Calculated properties

r²SCAN gives Ga on Al's site next to a vacancy of Al in α-Al2O3 (space group R-3c) (in the lowest form on its migration path) (remark: a rival form or path lies close; not checked against measurements) an algebraically smallest eigenvalue of Pij, the elastic dipole tensor, in the -3 charge state with EF at the valence-band edge (positive if the crystal expands) of 0.3 eV, a median eigenvalue of Pij for q = -3 and EF = Ev (positive = lattice expansion) of 22.1 eV and a largest principal value of the elastic dipole tensor in charge state -3 with the Fermi level at the VBM (positive for lattice expansion) of 22.1 eV.